Q: What does r²SCAN with semicore states give for an O atom (bonded to 1 In and 3 Zn at 1.97 to 2.21 Å) in a-In–Ga–Zn–O with cation ratio In:Ga:Zn = 1:1:4 (sample 2, generated by quenching, no defect introduced) (remark: such values missed their lab check; a learned potential made the glass)?
A: The NQCC C_Q for ¹⁷O is -2.37 MHz.

Task: estimate the B2GP-PLYP-D3(BJ)//ωB97X-D3(BJ) result for gaseous SeOF3 (name: trifluorooxoselenium) (remark: not checked against measurements).
Answer: vertical ionisation energy (VIE) 12.08 eV, AIE 10.23 eV, vertical first electron affinity 4.07 eV and first VDE of the corresponding monoanion 6.04 eV

Task: estimate the RPBE//rev-vdW-DF2 result for the reaction Rh(Me-amd)(CO)2* → Rh(CO)2* + Me-amd* on Al/Rh-terminated RhAl(110) (Me-amd: N,N'-dimethylacetamidinate) (remark: this method puts whole depositions too far uphill).
Answer: ΔrE for separately adsorbed species -0.83 eV

Q: What does r²SCAN on r²SCAN+rVV10 geometries give for a substrate-free Hf₀.₅Zr₀.₅O₂ film with a thickness of 6 cation layers, cut parallel to the (001) plane of the polar Pca21 crystal (polar c axis, alternating Hf and Zr planes, 2 NH₃ adsorbed on each surface per 26 Å² cell, surfaces labeled by the as-cut polarization) (remark: not checked against measurements)?
A: The parent-crystal ΔE vs. bulk monoclinic (P21/c) is 55.3 meV per cation.